Computed values

## dried a-SiO₂ with strained, exposed Si atoms and 1.4 free OH groups per nm², C atom (in C5H7O2; bonded to 3 H and C; C-C 1.48 Å) of reacted acetylacetone (enol) (split into C5H7O2 (on Si) and H (on O)), coverage 0.69 × 10¹⁴ cm⁻²
r2SCAN+rVV10 results
remark: one small patch, and a learned potential made the glass; the surface is metastable, as it has a lower form; other products may be lower
length of the C–H bond: 1.09 Å
height relative to the topmost heavy atom of the surface before adsorption: 2.5 Å

## bare Si(100), with buckled dimers (p(2×2)), C atom (in CH3; bonded to 3 H, and to Si of the surface) of reacted AlMe2(OiPr) (split into C4H10AlO (on Si) and CH3 (on Si)), coverage 0.85 per nm²
r2SCAN+rVV10 results
remark: other products may be lower
length of the C–H bond: 1.09 Å
C–Si bond length to the surface: 1.89 Å
height relative to the topmost heavy atom of the surface before adsorption: 1.5 Å

## clean Mo(110) surface, C atom (bonded to 2 H, C and I) of intact adsorbed EtI, coverage 0.89 × 10¹⁴ cm⁻²
r2SCAN+rVV10 results
remark: at best metastable, as a reacted form is lower
length of the C–H bond: 1.09 Å
C-C bond distance: 1.49 Å
length of the C–I bond: 2.32 Å
height relative to the topmost heavy atom of the surface before adsorption: 3.9 Å

## amorphous Al₂O₃ with 7.2 OH groups/nm², C atom (bonded to 2 H, C and Si) of intact adsorbed Si(nPr)Cl3, coverage 0.90 × 10¹⁴ cm⁻²
r2SCAN+rVV10 results
remark: one small patch, and a learned potential made the glass; the surface is metastable, as it has a lower form; at best metastable, as a reacted form is lower; a bond of the surface opens
length of the C–H bond: 1.09 Å
C-C bond distance: 1.53 Å
length of the C–Si bond: 1.87 Å
height relative to the topmost heavy atom of the surface before adsorption: 2.0 Å

## amorphous HfO₂ with 6.7 OH groups/nm², C atom (bonded to H, C and N; one of 2 alike) of intact adsorbed 1,3-dimethylimidazol-2-ylidene, coverage 0.84 × 10¹⁴ cm⁻²
r2SCAN+rVV10 results
remark: one small patch, and a learned potential made the glass
length of the C–H bond: 1.08 Å
C-C bond distance: 1.35 Å
length of the C–N bond: 1.38 Å
height relative to the topmost heavy atom of the surface before adsorption: 0.8 Å

## O-precovered Ru(0001) (0.25 ML, hcp sites, 2×2), C atom (bonded to H, 2 C and Ru; C-C 1.42 to 1.51 Å, C-Ru 2.21 Å; one of 3 alike) of intact adsorbed (benzene)(1,3-cyclohexadiene)ruthenium, coverage 0.99 × 10¹⁴ cm⁻²
r2SCAN+rVV10 results
length of the C–H bond: 1.09 Å
height relative to the topmost heavy atom of the surface before adsorption: 3.1 Å

## bare TiN(100) surface, C atom (bonded to H, C and N; one of 2 alike) of intact adsorbed 1,3-dimethylimidazol-2-ylidene, coverage 0.86 × 10¹⁴ cm⁻²
r2SCAN+rVV10 results
length of the C–H bond: 1.08 Å
C-C bond distance: 1.35 Å
length of the C–N bond: 1.38 Å
height relative to the topmost heavy atom of the surface before adsorption: 4.5 Å

## clean Cu(111) surface, C atom (bonded to H and 2 C; one of 3 alike) of intact adsorbed pyridine, coverage 1.14 × 10¹⁴ cm⁻²
r2SCAN+rVV10 results
length of the C–H bond: 1.08 Å
minimum bond distance r_min(C–C): 1.38 Å
upper end of the C–C bond-length range: 1.39 Å
height relative to the topmost heavy atom of the surface before adsorption: 4.3 Å